[harmonic transition-state theory on RPBE//rev-vdW-DF2] reaction RhCp(CO)2* → Rh(CO)2* + (Cp)* on Rh(111) precovered with 5.7 CO per nm², simulation cell of 1.57 nm² in the surface plane (remark: DFT didn't follow the whole path; may be too fast, as any rise to the separated fragments isn't counted): log10 of the rate constant of the forward reaction in s⁻¹ at 200 °C = 3.6, log10 of the rate constant of the forward reaction in s⁻¹ at 300 °C = 5.2, log10 of the rate constant of the forward reaction in s⁻¹ at 400 °C = 6.4, log10 γ (reaction probability per gas-phase collision with the surface, no blocking by the layer, 300 °C) = -4.4
[harmonic transition-state theory on r²SCAN+rVV10//rev-vdW-DF2] the reaction Si2Cl6* → 2 SiCl3* on Si-terminated tetragonal MoSi2(112) precovered with 2.4 (CH3)3CN per nm², 1.65 nm² cell (remark: the same calculation in rev-vdW-DF2 missed its lab check on clean surfaces' barriers; only an estimate, as no saddle converged; may be too fast, as any rise to the separated fragments isn't counted): log10 of the rate constant of the forward reaction in s⁻¹ at 200 °C = -6.4, log10 of the rate constant of the forward reaction in s⁻¹ at 300 °C = -2.7, log10 of the rate constant of the forward reaction in s⁻¹ at 400 °C = -0.2, log10 γ (reaction probability per gas-phase collision with the surface, no blocking by the layer, 300 °C) = -15.5
[harmonic transition-state theory on rev-vdW-DF2] CHOH(ads) → CH(ads) + OH(ads) on C54-TiSi2(131), Si/Ti-terminated, Miller indices referred to axes a < b < c (remark: this method missed its lab check on barriers): log10 of the rate constant of the forward reaction in s⁻¹ at 200 °C = 11.3, log10 of the rate constant of the forward reaction in s⁻¹ at 300 °C = 11.6, log10 of the rate constant of the forward reaction in s⁻¹ at 400 °C = 11.9, log10 of the reverse rate coefficient in s⁻¹ per surface site at 300 °C, for unit coverages of the reacting species = -4.8
[harmonic transition-state theory on optB88-vdW//rev-vdW-DF2] CH3CHCH(ads) → CH3CCH(ads) + H(ads) on Ti5Si3(0001) with mixed Si/Ti termination (remark: the same calculation in rev-vdW-DF2 missed its lab check on barriers; the program warned about an electronic state; no saddle, as the path falls straight to the products): log10 of the rate constant of the forward reaction in s⁻¹ at 200 °C = 12.3, log10 of the rate constant of the forward reaction in s⁻¹ at 300 °C = 12.3, log10 of the rate constant of the forward reaction in s⁻¹ at 400 °C = 12.3, log10 of the reverse rate coefficient in s⁻¹ per surface site at 300 °C, for unit coverages of the reacting species = -4.7